compound & system & method & remark & rise in G at 25 °C evaluated between the same two points as the ωB97M-V barrier [kJ mol⁻¹] \\
\hline
silicon–oxygen bond rupture in a cluster model of P2O5–SiO2 glass, Si(OH)3-OPO(OH)2, on reaction with the OH⁻ anion in aqueous media & associative pathway, 3 additional explicit waters, etchant concentration 1 mol/L & B3LYP-D4/C-PCM & this method missed its lab check & 69.0 \\
Si–N bond cleavage by F⁻ in the silicon nitride cluster model Si(NH2)2F-NHSiH3 in aqueous solution & associative pathway, 6 additional explicit waters, etchant concentration 1 mol/L & B3LYP-D4/C-PCM & this method missed its lab check; probably overstates the barrier, as another protonated group would leave first; ωB97M-V's Si-N barriers are far below those from measured etch rates & 61.5 \\
wet-etch step in which aqueous OH⁻ breaks the Si-H bond of the silicon model cluster SiH(SiH3)2-H & associative pathway, 4 additional explicit waters, etchant concentration 1 mol/L & B3LYP-D4/C-PCM & this method missed its lab check & 91.8 \\
the aqueous oxidation of the Si-Si bond of Si(OSiH3)3-SiH3 (a cluster model of silicon under its native oxide) by H2O2 & 3 further explicit waters, etchant at 1 mol/L, one-step oxidation & B3LYP-D4/C-PCM & this method missed its lab check & 103.7 \\
W-O bond breaking by OH⁻(aq) in WO3 modeled as a WO2(OH)-OWO2OH cluster & no further explicit waters, etchant at 1 mol/L, hydrolysis & B3LYP-D4/C-PCM & this method missed its lab check; the metal has fewer neighbors than in many solids, so may react far more easily than its film; the metal may hold too few waters; with so few waters the separated reactants lie too high, so the etchant seems too reactive; ωB97M-V's barriers on metals are below measured ones; forms with a further bridge, which can be much lower, were left out & 28.8 \\
hydrolytic Si–N scission mediated by aqueous H3PO4 in a Si(NH2)3-NH2 cluster representing silicon nitride & associative pathway, 3 additional explicit waters, etchant concentration 1 mol/L & B3LYP-D4/C-PCM & this method missed its lab check; ωB97M-V's Si-N barriers are far below those from measured etch rates & 31.7 \\
attack of HF(aq) that breaks the Si–N bond of Si(NH2)2F-NHSiH3 (a cluster representing silicon nitride) & associative pathway, 2 additional explicit waters, etchant concentration 1 mol/L & B3LYP-D4/C-PCM & this method missed its lab check; probably overstates the barrier, as another protonated group would leave first; ωB97M-V's Si-N barriers are far below those from measured etch rates & 63.1 \\
solution-phase oxidation by HO2⁻ of the Si–Ge linkage in SiH2(OH)–Ge(SiH3)3 (a cluster mimicking SiGe, with water as solvent) & extra explicit H2O: 3, etchant: 1 mol/L, reaction type: multistep oxidation & B3LYP-D4/C-PCM & this method missed its lab check; ωB97M-V's barriers for Ge and SiGe are far above those from measured etch rates & 42.0 \\
aqueous cleavage of the Si-O bond of Si(CH2NH2)(OH)2-OSiH3 (a cluster model of a low-k film or a silane's monolayer) by OH⁻ & associative pathway, 3 additional explicit waters, etchant concentration 1 mol/L & B3LYP-D4/C-PCM & this method missed its lab check & 72.5 \\
In-N bond breaking by HF2⁻(aq) in InN modeled as an In(OH)2(H2O)-NHIn(OH)2(H2O) cluster & 3 additional explicit water molecules, 1 M etchant, pathway in which the metal first binds the incoming group & B3LYP-D4/C-PCM & this method missed its lab check; the metal has fewer neighbors than in many solids, so may react far more easily than its film; the metal may hold too few waters; ωB97M-V's barriers on metals are below measured ones; forms with a further bridge, which can be much lower, were left out & 76.1 \\
aqueous oxidation of the Si-C bond of Si(OH)3-CH2SiH3 (a cluster model of SiC or SiCO) by H2SO5 & 3 extra explicit H2O, preassociated etchant at 1 mol/L, multistep oxidation & B3LYP-D4/C-PCM & this method missed its lab check & 121.7 \\
acid hydrolysis of the Si–O bond in the SiO2 cluster model Si(OSiH3)2Cl-OSiH3 by aqueous H3O⁺ & associative pathway, 3 additional explicit waters, etchant concentration 1 mol/L & B3LYP-D4/C-PCM & this method missed its lab check; a lower path may exist; probably too high, as the hydronium must stay beside the bond & 126.6 \\
the aqueous cleavage of the Hf-O bond of Hf(OH)3-OSi(OH)3 (a cluster model of a silicate of Hf) by water & 3 further explicit waters, in pure water, hydrolysis & B3LYP-D4/C-PCM & this method missed its lab check; the metal has fewer neighbors than in many solids, so may react far more easily than its film; the metal may hold too few waters; ωB97M-V's barriers on metals are below measured ones; forms with a further bridge, which can be much lower, were left out & 45.0 \\
the aqueous cleavage of the Y-O bond of Y(OH)F(H2O)-OY(OH)2(H2O) (a cluster model of Y2O3) by H2O2 (keeping its O-O bond) & 3 further explicit waters, etchant at 1 mol/L, a path on which the metal first binds the new group & B3LYP-D4/C-PCM & this method missed its lab check; the metal has fewer neighbors than in many solids, so may react far more easily than its film; the metal may hold too few waters; ωB97M-V's barriers on metals are below measured ones; forms with a further bridge, which can be much lower, were left out & 33.2 \\
aqueous cleavage of the Al-O bond of [Al(OH)3-OSi(OH)3]⁻ (a cluster model of a silicate of Al) by water & microsolvated by 3 additional waters, hydrolysis in pure water & B3LYP-D4/C-PCM & this method missed its lab check; the metal has fewer neighbors than in many solids, so may react far more easily than its film; the metal may hold too few waters; ωB97M-V's barriers on metals are below measured ones; forms with a further bridge, which can be much lower, were left out & 77.5 \\
attack by water, facilitated by aqueous H2PO4⁻, that cleaves the Si–N linkage of a Si(NH2)3-N(SiH3)2 cluster representing silicon nitride & associative pathway, 3 additional explicit waters, etchant concentration 1 mol/L & B3LYP-D4/C-PCM & this method missed its lab check; probably overstates the barrier, as another protonated group would leave first; a lower path may exist; ωB97M-V's Si-N barriers are far below those from measured etch rates & 102.0 \\